Computed values

compound, space group, case, theory, result
Ba2Ag2BiSb, P-3m1, superlattice with a 2 + 2 repeat, PBEsol, ρ_calc 7.301 g/cm3; ⟨dNN⟩ 3.073 Å; lattice parameter a 4.861 Å; c 18.25 Å; average nearest-neighbor distance around Bi (CN = 3) 2.807 Å; average nearest-neighbor distance around Sb (CN = 3) 2.807 Å
SrLaAu4Sn4, P4/nmm, superlattice with a 2 + 2 repeat, r²SCAN, ρ_calc 9.939 g/cm3; ⟨dNN⟩ 2.876 Å; lattice parameter a 4.702 Å; c 22.51 Å; average nearest-neighbor distance around Sr (CN = 16) 3.642 Å; average nearest-neighbor distance around La (CN = 16) 3.608 Å